Calculated properties

| Formula | Case | Theory | Remark | Maximum Cl-Si bond length within the adsorbate [Å] | r(Si–Si) within the adsorbate [Å] |
|---|---|---|---|---|---|
| Si2Cl6 adsorbed on Ni/Si-terminated NiSi(111) precovered with 1.9 Me-amd per nm² | 1.54 nm² cell, Me-amd: N,N'-dimethylacetamidinate | rev-vdW-DF2 | the search may have missed a lower arrangement of the layer | 2.06 | 2.34 |
| Si2Cl6 adsorbed on Si-terminated NbSi2(10-12) precovered with 5.2 I per nm² | 1.53 nm² cell | rev-vdW-DF2 | - | 2.06 | 2.35 |